[PBEsol] ordered NiGe0.5Si0.5 (space group Pmn21, No. 31): θ_D from the mean sound velocity = 456.8 K
[HSE06] MgZn2As2 (space group P-3m1, No. 164): θ_D from the mean sound velocity = 317.6 K
[LDA] CaGeTe2 (space group R-3m, No. 166): θ_D from the mean sound velocity = 267.4 K
[PBEsol] NbWMo2 (space group P4/mmm, No. 123): θ_D from the mean sound velocity = 414.0 K
[PBEsol] IrSiGe (space group Pmn21, No. 31): θ_D from the mean sound velocity = 362.2 K
[PBEsol] ordered Hg0.5Mg0.5C2N2S2 (space group I-4, No. 82): θ_D from the mean sound velocity = 130.0 K
[PBEsol] Zn3SnS2Se2 (space group Cmmm, No. 65): θ_D from the mean sound velocity = 308.4 K
[HSE06] Sn2Pb3Si3 (space group Cmm2, No. 35): θ_D from the mean sound velocity = 216.5 K